Crystal & Symmetry & Functional & Absorption cross section per particle volume (C_abs/V) for a small sphere immersed in water, 400 to 700 nm [μm²/μm³] & Absorption cross section per particle volume (C_abs/V) for a small sphere immersed in water, 700 to 1350 nm [μm²/μm³] \\
\hline
Sc5W2C7 & Cmmm, No. 65 & r2SCAN & 12 & 6.1 \\
V4CH3 & R-3m, No. 166 & r2SCAN & 13 & 3.9 \\
Sc4CoAu3 & P4/mmm, No. 123 & r2SCAN & 21 & 10 \\
Hf2CoP & P21/m, No. 11 & r2SCAN & 15 & 6.2 \\
CoRu & Pmma, No. 51 & r2SCAN & 6.8 & 2.3 \\
VRh2Zn & Fm-3m, No. 225 & r2SCAN & 7.5 & 3.9 \\
Cu8Au4Ge & Pmm2, No. 25 & r2SCAN & 22 & 2.1 \\
Y6Sb2AsSe3 & C2/m, No. 12 & r2SCAN+rVV10 & 12 & 20 \\
Cu3Zn2Si & P63/mmc, No. 194 & r2SCAN & 10 & 4.0 \\
Ta8N & P42/mnm, No. 136 & r2SCAN & 14 & 5.5 \\
LaY5Au4 & P4/mmm, No. 123 & r2SCAN & 30 & 5.7 \\
Cu3Zn4Al & C2/m, No. 12 & r2SCAN & 9.2 & 4.7 \\
Hf3Zr3NiBi2 & P-62m, No. 189 & r2SCAN & 14 & 4.6 \\
Pt3Cu2 & R-3m, No. 166 & r2SCAN & 16 & 2.9 \\
CaIr6Si4 & P-6m2, No. 187 & r2SCAN & 13 & 4.7 \\
VFeAu & I4mm, No. 107 & r2SCAN & 13 & 4.2 \\